crystal; case; functional; remark; defect formation energy at mid-gap [eV]; stable charge state q at midgap E_F [e]
FeSi-type RuSi; B incorporated on the Si sublattice, using elemental reference phases for the atomic chemical potentials; r²SCAN with HSE06 band edges; "an unsure finite-size correction; not checked against measurements"; 1.80; -1